{"compound": "a-InGaZnO₄ model prepared by cooling at 3 K/ps", "system": "O atom (bonded to 1 Ga and 2 Zn; to 1 Ga and 3 Zn without the defect; 2.98 Å from the defect) at interstitial H (charge -1; as H on metal; nearest metals Ga at 1.6 Å, In at 2.1 Å, Zn at 2.6 Å, Zn at 3.2 Å and Zn at 3.3 Å)", "method": "r²SCAN", "remark": "such values missed their lab check; a learned potential made the glass; usually not the lowest form at this charge; includes a lasting rearrangement of the glass", "¹⁷O quadrupolar coupling constant C_Q [MHz]": 3.15, "asymmetry parameter η of the electric field gradient tensor": 0.81}
{"compound": "α-cristobalite SiO2(101) with 4.9 single silanols per nm²", "system": "etch step (*O)3Si(NH2) + H2O(g) → (*O)2Si(NH2)(OH) + *OH (H2O breaking the Si-O back bond), 1.63 nm² cell", "method": "transition-state theory on RPBE//r2SCAN+rVV10", "remark": "r2SCAN+rVV10 missed its lab check on barriers", "log10 of the reaction rate per free site in s⁻¹ from the gas phase at 1 Torr and 25 °C": -25.0, "log10 of the reaction rate per free site in s⁻¹ from the gas phase at 1 Torr and 250 °C": -13.6, "log10 of the reaction rate per free site in s⁻¹ from the gas phase at 1 Torr and 600 °C": -7.5, "log10 of the rate constant in s⁻¹ for reaction from the adsorbed state at 25 °C": -18.2, "log10 of the rate constant in s⁻¹ for reaction from the adsorbed state at 250 °C": -5.3}